First-principles data

magnesium mercury zinc telluride Mg2Hg2ZnTe5 in Cm, monoclinic, (0 1 0) surface plane, 9.0 Å film by DFT (PBEsol) => mean distance to the nearest neighbour 2.696 Å, distance between the film's outermost nuclei 7.494 Å, shortest distance between two atoms 2.575 Å
antimony selenide (Sb2Se3), two-dimensional (2D) nanosheet by DFT (PBEsol) => mean distance to the nearest neighbour 2.636 Å, height between the outermost atoms 6.934 Å, lattice constant a 3.932 Å, lattice constant b 14.19 Å, mean distance from Se to its nearest neighbour 2.642 Å
tin copper oxide SnCuO2 in P4mm, tetragonal, two-dimensional (2D) nanosheet, 1 layer by PBE+D3(BJ) => mean distance to the nearest neighbour 2.019 Å, height between the outermost atoms 1.550 Å, lattice constant a 3.817 Å
InAlAsSb in R3m, (11-20) surface, 8.8 Å film by DFT (PBE) => mean distance to the nearest neighbour 2.570 Å, distance between the film's outermost nuclei 7.228 Å, shortest distance between two atoms 2.444 Å
ferroelectric LiNbO3 in R3c, (11-20) surface, 7.7 Å film by DFT (PBEsol) => mean distance to the nearest neighbour 1.883 Å, distance between the film's outermost nuclei 7.948 Å, shortest distance between two atoms 1.759 Å
niobium molybdenum arsenide NbMoAs2 in Imm2, orthorhombic, (1 0 0) surface plane, 5.0 Å film by DFT (LDA) => mean distance to the nearest neighbour 2.483 Å, distance between the film's outermost nuclei 3.942 Å, shortest distance between two atoms 2.233 Å
CoTi in Pm-3m, (110) surface, 8.3 Å film by DFT (PBEsol) => mean distance to the nearest neighbour 2.448 Å, distance between the film's outermost nuclei 6.338 Å, shortest distance between two atoms 2.347 Å
hafnium zirconium tin sulfide HfZrSnS6, two-dimensional (2D) nanosheet by DFT (PBE) => mean distance to the nearest neighbour 2.568 Å, height between the outermost atoms 2.924 Å, lattice constant a 6.382 Å, mean distance from Hf to its 6 nearest neighbours 2.561 Å, mean distance from Sn to its 6 nearest neighbours 2.596 Å
TiFe intermetallic in Pm-3m, cubic, (1 1 0) surface plane, 8.2 Å film by DFT (r2SCAN) => mean distance to the nearest neighbour 2.478 Å, distance between the film's outermost nuclei 6.265 Å, shortest distance between two atoms 2.409 Å
Ce2TeI2 in R-3m, rhombohedral, two-dimensional (2D) nanosheet, 1 layer by PBE+D3(BJ) => mean distance to the nearest neighbour 3.148 Å, height between the outermost atoms 7.678 Å, lattice constant a 4.349 Å
Ga2AlNAs2(1 0 0) slab in Imm2, orthorhombic, 3.7 Å film by DFT (PBEsol) => mean distance to the nearest neighbour 2.133 Å, distance between the film's outermost nuclei 4.363 Å, shortest distance between two atoms 1.801 Å
ordered Ga0.4Al0.6As(1 0 0) slab in I-4m2, tetragonal, 6.1 Å film by DFT (PBE) => mean distance to the nearest neighbour 2.471 Å, distance between the film's outermost nuclei 4.555 Å, shortest distance between two atoms 2.450 Å
magnesium nickel phosphide MgNi2P in Pnma, orthorhombic, (1 0 0) surface plane, 16.0 Å film by DFT (PBEsol) => mean distance to the nearest neighbour 2.308 Å, distance between the film's outermost nuclei 15.34 Å, shortest distance between two atoms 2.178 Å
HfTiSi4 in Amm2, (010) surface, 3.6 Å film by DFT (PBE) => mean distance to the nearest neighbour 2.440 Å, distance between the film's outermost nuclei 4.671 Å, shortest distance between two atoms 2.350 Å
Janus SnSSe in P3m1, trigonal, two-dimensional (2D) nanosheet, 4 layers by PBE+D3(BJ) => mean distance to the nearest neighbour 2.642 Å, height between the outermost atoms 20.90 Å, mean spacing of the layers 5.939 Å
ScVAs2Cl2 in Pm, sheet, 1 layer by PBE+D3(BJ) => mean distance to the nearest neighbour 2.406 Å, height between the outermost atoms 3.697 Å, lattice constant a 3.299 Å, lattice constant b 6.172 Å
Ag in R-3m, (11-20) surface, 5.7 Å film by DFT (r2SCAN) => mean distance to the nearest neighbour 2.810 Å, distance between the film's outermost nuclei 4.148 Å, shortest distance between two atoms 2.804 Å
FeCo2Pt3 intermetallic in P4/mmm, tetragonal, (1 1 0) surface plane, 5.6 Å film by DFT (PBEsol) => mean distance to the nearest neighbour 2.597 Å, distance between the film's outermost nuclei 3.734 Å, shortest distance between two atoms 2.566 Å
In3PAsSb(0 1 0) slab in Imm2, orthorhombic, 6.6 Å film by DFT (r2SCAN) => mean distance to the nearest neighbour 2.636 Å, distance between the film's outermost nuclei 5.199 Å, shortest distance between two atoms 2.561 Å
TiNi2Al3 intermetallic in P-3m1, trigonal, (10-10) surface plane, 7.2 Å film by DFT (PBE) => mean distance to the nearest neighbour 2.457 Å, distance between the film's outermost nuclei 5.257 Å, shortest distance between two atoms 2.346 Å
zinc germanium nitride (ZnGeN2) in R3m, rhombohedral, (11-20) surface plane, 4.8 Å film by DFT (PBEsol) => mean distance to the nearest neighbour 1.837 Å, distance between the film's outermost nuclei 3.599 Å, shortest distance between two atoms 1.765 Å
cerium monosulfide (CeS) in Fm-3m, cubic, (1 1 0) surface plane, 10.1 Å film by DFT (PBE) => mean distance to the nearest neighbour 2.802 Å, distance between the film's outermost nuclei 8.160 Å, shortest distance between two atoms 2.737 Å
HfP in Fm-3m, (001) surface, 13.1 Å film by DFT (PBE) => mean distance to the nearest neighbour 2.564 Å, distance between the film's outermost nuclei 10.85 Å, shortest distance between two atoms 2.477 Å
Ti2MoSi6 in C222, (001) surface, 19.6 Å film by DFT (PBE) => mean distance to the nearest neighbour 2.560 Å, distance between the film's outermost nuclei 17.52 Å, shortest distance between two atoms 2.543 Å
PtNiGeSi in P21/m, (010) surface, 3.5 Å film by DFT (PBEsol) => mean distance to the nearest neighbour 2.270 Å, distance between the film's outermost nuclei 3.152 Å, shortest distance between two atoms 2.190 Å
rhombohedral bismuth(11-20) slab in R-3m, rhombohedral, 9.1 Å film by DFT (PBEsol) => mean distance to the nearest neighbour 3.033 Å, distance between the film's outermost nuclei 6.548 Å, shortest distance between two atoms 3.027 Å
Bi2Te3 in R-3m, sheet, 1 layer by PBE+D3(BJ) => mean distance to the nearest neighbour 3.096 Å, height between the outermost atoms 7.574 Å, lattice constant a 4.356 Å
manganese antimonide MnSb4, film, in (110) orientation,, about 8 Å thick, with P for the outermost Sb by DFT (PBE) => mean distance to the nearest neighbour 2.494 Å, height between the outermost atoms 6.311 Å, distance from a replaced site to the nearest atom of the rest of the film 2.332 Å
Cu2SnBi intermetallic in P-6m2, hexagonal, (11-20) surface plane, 8.5 Å film by DFT (PBEsol) => mean distance to the nearest neighbour 2.596 Å, distance between the film's outermost nuclei 6.458 Å, shortest distance between two atoms 2.488 Å
vanadium cobalt silicide VCoSi in F-43m, cubic, (1 1 0) surface plane, 11.5 Å film by DFT (PBE) => mean distance to the nearest neighbour 2.294 Å, distance between the film's outermost nuclei 9.495 Å, shortest distance between two atoms 2.249 Å
titanium niobium silicide TiNbSi4 in F222, orthorhombic, (1 1 0) surface plane, 4.1 Å film by DFT (PBEsol) => mean distance to the nearest neighbour 2.485 Å, distance between the film's outermost nuclei 2.272 Å, shortest distance between two atoms 2.450 Å
B6C3Se2S, two-dimensional (2D) nanosheet by DFT (PBEsol) => mean distance to the nearest neighbour 1.722 Å, height between the outermost atoms 2.833 Å, lattice constant a 5.036 Å, mean distance from Se to its 3 nearest neighbours 2.014 Å, mean distance from S to its 3 nearest neighbours 1.850 Å